## Sc2VAsO8 (Amm2)
SevenNet-0 (machine-learned potential) results
lowest optical phonon at the zone centre (negative if imaginary): 122.0 cm⁻¹

## manganese germanium nitride (MnGeN$_2$) (P6$_3$/mmc, No. 194)
DFT-HSE06 results
lowest optical phonon at the zone centre (negative if imaginary): 59.88 cm⁻¹

## Au$_5$Ru$_4$ (I4/mmm, No. 139)
SevenNet-l3i5 (machine-learned potential) results
lowest optical phonon at the zone centre (negative if imaginary): 41.10 cm⁻¹

## MgNi$_2$AgSc$_4$ (R-3m, No. 166)
PET-OMat-S (machine-learned potential) results
lowest optical phonon at the zone centre (negative if imaginary): 40.44 cm⁻¹

## C4H12I4N2 (P-1), at 3 GPa
DFT-r2SCAN results
lowest optical phonon at the zone centre (negative if imaginary): 46.89 cm⁻¹

## AuGaClBr3 (P1)
DFT-PBEsol results
lowest optical phonon at the zone centre (negative if imaginary): 22.90 cm⁻¹
mean electronic relative permittivity: 3.352
long-wavelength refractive index (mean over directions): 1.831

## Al$_5$InAs$_4$Sb$_2$ (P3m1, No. 156)
PET-OMAD-S (machine-learned potential) results
lowest optical phonon at the zone centre (negative if imaginary): 30.04 cm⁻¹

## Cu$_7$Rh$_2$ (Fmmm, No. 69)
SevenNet-l3i5 (machine-learned potential) results
lowest optical phonon at the zone centre (negative if imaginary): 96.29 cm⁻¹

## C$_4$F$_{12}$O$_5$Sb$_2$ (C2/c, No. 15), under 2 GPa pressure
r²SCAN+D3(BJ) results
lowest optical phonon at the zone centre (negative if imaginary): 37.29 cm⁻¹

## CoZr$_3$Hf$_3$Sb$_2$ (P-62m, No. 189)
DFT-HSE06 results
lowest optical phonon at the zone centre (negative if imaginary): 93.51 cm⁻¹

## BiZrPt$_{16}$ (C2/m, No. 12)
PET-OMat-S (machine-learned potential) results
lowest optical phonon at the zone centre (negative if imaginary): 60.08 cm⁻¹

## InBa$_2$ (P-62m, No. 189)
HSE12 results
lowest optical phonon at the zone centre (negative if imaginary): 26.86 cm⁻¹

## C25H20BrNO3 (P1), at 1.5 GPa
r²SCAN+D3(BJ) results
remark: doubtful: the cell isn't fully relaxed
lowest optical phonon at the zone centre (negative if imaginary): 21.82 cm⁻¹

## CoCu6 (C2/m)
EAM (force field) results
lowest optical phonon at the zone centre (negative if imaginary): 104.9 cm⁻¹

## NbLaB$_4$ (P6/mmm, No. 191)
PET-OMat-S (machine-learned potential) results
lowest optical phonon at the zone centre (negative if imaginary): 150.6 cm⁻¹

## SnPbCdMgTe$_4$ (P2/m, No. 10)
MACE-MPA-0 (machine-learned potential) results
lowest optical phonon at the zone centre (negative if imaginary): 30.87 cm⁻¹